| Formula | Space group | Case | Method | Remark | Result |
|---|---|---|---|---|---|
| double perovskite Ca<sub>2</sub>AlTaO<sub>6</sub> | - | - | r²SCAN | without LO-TO splitting | highest Γ-point phonon frequency 851 1/cm |
| hexagonal MnNb<sub>3</sub>O<sub>6</sub> | P6<sub>3</sub>22 | - | r²SCAN | - | bulk modulus B 126 GPa |
| trigonal Ba<sub>4</sub>RhPd<sub>3</sub> | P-3m1 | - | r²SCAN | - | mean atomic volume 31 Å³ per atom |
| BeAl2Si2O8 | I41/acd | - | HSE | - | theoretical E<sub>g</sub> 7.7 eV |
| cubic Ru<sub>2</sub>ZrSi | Fm-3m | - | DD-RSH-CAM with spin-orbit coupling | - | theoretical DD-RSH-CAM E<sub>g</sub>(min. direct) − E<sub>g</sub>(fundamental) 0.08 eV |
| Ca2MgIrO6 | P21/c | - | r²SCAN | - | mean atomic volume 11 Å³ per atom |
| orthorhombic PrCoGe<sub>2</sub> | Cmcm | (001) surface | r²SCAN | - | E<sub>surf</sub> 1.1 J/m^2 |
| trigonal RbNaLiCuTe<sub>2</sub> | P3m1 | - | HSE06+D3 | - | mean atomic volume 25 Å³ per atom |
| tetragonal NdIr<sub>4</sub>B<sub>4</sub> | P4<sub>2</sub>/n | - | r²SCAN | - | calculated density 13.63 g/cm3; decomposition energy ΔE<sub>d</sub> (compound minus competing phases) -29 meV/atom; total density of states (TDOS) at E<sub>F</sub> 0.26 per eV per atom |
| orthorhombic Ba<sub>3</sub>SrGe<sub>2</sub> | Pmc2<sub>1</sub> | - | r²SCAN | - | calculated density 4.73 g/cm3; decomposition energy ΔE<sub>d</sub> (compound minus competing phases) 2 meV/atom; cohesive energy 3.26 eV atom⁻¹ |
| orthorhombic CuNbSe<sub>2</sub> | Pbca | - | r2SCAN+rVV10 | - | magnetic moment 0.0 Bohr magnetons per atom |
| triclinic GdPaZr<sub>6</sub>O<sub>16</sub> | P1 | - | r²SCAN | - | formation enthalpy -3.8 eV atom⁻¹ |
| Mg5TeSe3S | P21 | (100) surface | r²SCAN | - | E<sub>surf</sub> 0.5 J/m^2 |
| orthorhombic CaB<sub>2</sub>O<sub>4</sub> | Pbcn | - | r²SCAN | - | clamped-ion permittivity ε<sub>∞</sub> computed with the r2SCAN functional 2.73 |
| tetragonal NiRu<sub>4</sub>Al<sub>5</sub> | P4/m | - | r²SCAN | - | shear modulus μ 115 GPa; modulus of elasticity in tension 292 GPa |
| In31TcO31N | Cm | - | HSE | - | theoretical E<sub>g</sub> 1.4 eV |
| monoclinic BeSnF<sub>4</sub> | Cm | - | r2SCAN+rVV10 | - | mean atomic volume 14 Å³ per atom |
| monoclinic BeCrV<sub>5</sub>B<sub>7</sub>As<sub>2</sub>O<sub>32</sub> | P2 | - | r2SCAN+rVV10 | - | formation enthalpy -2.3 eV atom⁻¹ |
| BaLaZnTaO6 | Pc | - | HSE | - | mean atomic volume 13 Å³ per atom |
| tetragonal MgSiB<sub>2</sub> | P4<sub>2</sub>/mmc | - | r²SCAN | - | calculated density 2.57 g/cm3; decomposition energy ΔE<sub>d</sub> (compound minus competing phases) 296 meV/atom; cohesive energy 4.54 eV atom⁻¹; total density of states (TDOS) at E<sub>F</sub> 0.19 per eV per atom |
| KSnAs | P-3m1 | - | r2SCAN+rVV10 | - | formation enthalpy -0.5 eV atom⁻¹ |
| cubic Mg<sub>4</sub>Re<sub>25</sub> | I-43m | face: (1 0 0) | r²SCAN | - | Wulff-averaged surface energy 3.00 J/m^2; surface area fraction of the dominant form on the equilibrium crystal shape 38 %; equilibrium morphology flatness 1; elongation of the equilibrium crystal habit 1; degree of sphericity of the equilibrium crystal habit 0.96; formation energy of a 5-nanometer particle 0.339 eV atom⁻¹ |
| Ti3Al2Bi | P4/nmm | - | r²SCAN | - | calculated density 5.59 g/cm3; decomposition energy ΔE<sub>d</sub> (compound minus competing phases) 139 meV/atom; cohesive energy 4.16 eV atom⁻¹; total density of states (TDOS) at E<sub>F</sub> 0.50 per eV per atom |
| tetragonal Ni<sub>4</sub>Zn<sub>3</sub>Te | P4/nmm | - | r²SCAN | - | bulk modulus B 45 GPa |